First-principles data

crystal	symmetry	system	theory	remark	result
V2TaCN2	No. 8	-	DFT-PBEsol	-	D(E) averaged from about 0.2 eV below to about 0.2 eV above EF 0.601 states/eV per atom; isotropic shear modulus μ (Hill approximation) 208.9 GPa; Hill-averaged Young's modulus 518.0 GPa; orientationally averaged unscreened plasma frequency 3.330 eV; direction-averaged ρλ 12.17 10⁻¹⁶ Ω m²; ν_VRH 0.240
IrB (iridium monoboride)	No. 187	-	hybrid DFT (HSE06)	-	D(E) averaged from about 0.2 eV below to about 0.2 eV above EF 0.286 states/eV per atom; average Fermi velocity 5.659 10⁵ m/s; ΔE relative to P4/nmm 13.93 meV atom⁻¹
Y2ZrP3	I4/mmm	-1% biaxial strain in the (001) plane	N12	-	D(E) averaged from about 0.2 eV below to about 0.2 eV above EF 0.248 states/eV per atom; energy relative to the unstrained structure 4.263 meV atom⁻¹; average in-plane stress (tensile positive) -3.319 GPa
ordered Sr0.25Ca0.75Ge	No. 8	+2% uniaxial deformation along [100], cell otherwise fixed	HSE12s	-	D(E) averaged from about 0.2 eV below to about 0.2 eV above EF 0.328 states/eV per atom; energy relative to the unstrained structure 2.760 meV atom⁻¹; applied uniaxial stress (σ > 0 for tension) 1.713 GPa
V4WC5	No. 187	at the lattice parameters of WMo4C5	hybrid DFT (HSE06)	-	D(E) averaged from about 0.2 eV below to about 0.2 eV above EF 0.164 states/eV per atom; spin polarisation in the vicinity of the Fermi level 30.15 %; largest local magnetic moment (spin contribution) 0.980 μ_B
Zr2P2O	C2/m	-3% biaxial strain in the (100) plane, other dimensions held	r2SCAN+SOC	-	D(E) averaged from about 0.2 eV below to about 0.2 eV above EF 0.145 states/eV per atom; energy relative to the unstrained structure 29.73 meV atom⁻¹; average in-plane stress (tensile positive) -9.026 GPa
2H-niobium disulphide	-	biaxially strained by -1.2% in the (0001) plane	r2SCAN+D3(BJ)	-	D(E) averaged from about 0.2 eV below to about 0.2 eV above EF 0.841 states/eV per atom; energy relative to the unstrained structure 4.283 meV atom⁻¹; average in-plane stress (tensile positive) -3.220 GPa
HfZn7	Fm-3m	-	hybrid DFT (HSE06)	-	D(E) averaged from about 0.2 eV below to about 0.2 eV above EF 0.433 states/eV per atom
Pd3Sn2S2	R-3m	-	SG4	-	D(E) averaged from about 0.2 eV below to about 0.2 eV above EF 0.468 states/eV per atom
ZnNiLu2	No. 38	-	DFT (r2SCAN)	-	D(E) averaged from about 0.2 eV below to about 0.2 eV above EF 0.735 states/eV per atom; average Fermi velocity 3.515 10⁵ m/s
NiPtMo2	No. 65	-	DFT (LDA)	-	D(E) averaged from about 0.2 eV below to about 0.2 eV above EF 0.890 states/eV per atom; average Fermi velocity 3.532 10⁵ m/s
In2NiAgAu2	No. 115	-	DFT (LDA)	-	D(E) averaged from about 0.2 eV below to about 0.2 eV above EF 0.519 states/eV per atom
Ta2CrMn2Re	C2/m	-	DFT-PBEsol	-	D(E) averaged from about 0.2 eV below to about 0.2 eV above EF 1.292 states/eV per atom; spin polarisation in the vicinity of the Fermi level 1.04 %; isotropic shear modulus μ (Hill approximation) 89.78 GPa; Hill-averaged Young's modulus 241.8 GPa; largest local magnetic moment (spin contribution) 0.982 μ_B; ν_VRH 0.347
AlMo2	No. 140	-	r2SCAN+rVV10	-	D(E) averaged from about 0.2 eV below to about 0.2 eV above EF 0.676 states/eV per atom
InCuAu4	No. 12	-	hybrid DFT (HSE06)	-	D(E) averaged from about 0.2 eV below to about 0.2 eV above EF 0.251 states/eV per atom
Al3Cu3NbTa	No. 99	biaxially strained by +3% in the (001) plane	DFT (r2SCAN)	-	D(E) averaged from about 0.2 eV below to about 0.2 eV above EF 0.526 states/eV per atom; energy relative to the unstrained structure 16.19 meV atom⁻¹; average in-plane stress (tensile positive) 5.449 GPa
PbSi2Ge3	No. 44	-	v2-sregTM	-	D(E) averaged from about 0.2 eV below to about 0.2 eV above EF 0.049 states/eV per atom
PbLu2Br2	No. 166	at the lattice parameters of Lu2PbCl2	rVV10	-	D(E) averaged from about 0.2 eV below to about 0.2 eV above EF 0.233 states/eV per atom
Ti2CSi MAX phase	-	-	DFT (r2SCAN)	doubtful	D(E) averaged from about 0.2 eV below to about 0.2 eV above EF 0.371 states/eV per atom
alpha-arsenic	-	uniaxial [11-20] strain of -1%	GAM	-	D(E) averaged from about 0.2 eV below to about 0.2 eV above EF 0.082 states/eV per atom
BaSr2InO	P4/mmm	-	DFT (r2SCAN)	-	D(E) averaged from about 0.2 eV below to about 0.2 eV above EF 0.789 states/eV per atom; orientationally averaged unscreened plasma frequency 2.878 eV; in-plane Drude plasma frequency 3.067 eV; c-axis Drude plasma frequency 2.458 eV; direction-averaged ρλ 23.21 10⁻¹⁶ Ω m²; basal-plane ρλ 20.33 10⁻¹⁶ Ω m²
Ti2InAlC	P4/mmm	on the lattice of Sc2InAlC	hybrid DFT (HSE06)	-	D(E) averaged from about 0.2 eV below to about 0.2 eV above EF 0.663 states/eV per atom
Mo2AlRh	P4/mmm	-	MS2	-	D(E) averaged from about 0.2 eV below to about 0.2 eV above EF 0.624 states/eV per atom; average Fermi velocity 3.507 10⁵ m/s
CuLa3N3	No. 123	-	BEEF-vdW	-	D(E) averaged from about 0.2 eV below to about 0.2 eV above EF 0.251 states/eV per atom